DFT results

| Formula | Space group | System | Functional | Electron affinity [eV] |
|---|---|---|---|---|
| (101) LaCuMgSe3 surface | P21/m | Se-terminated, with Mg beneath, from the bulk band edges | HSE06 | 4.10 |
| (001) BaBi2F8 surface | C2/m | F-terminated, with 2 F beneath, from the bulk band edges | HSE06 | 2.02 |